CsSrCaO₆I in #146 by HSE (remark: doubtful: two programs disagree under PBEsol) -> ΔEf -1.7 eV atom⁻¹
Ca3GeO5 in P-43m, -1% biaxial strain in the (001) plane by HSEsol -> calculated band gap 3.9 eV
PbCoS2 in P4/nmm, spins alternating (110) planes by AM05 (remark: doubtful) -> highest spin magnetic moment among all atomic sites 0.000 μB
LuGeTe₄ in #36, P = 1.5 GPa by rev-vdW-DF2 -> average volume per atom 29 Å³ per atom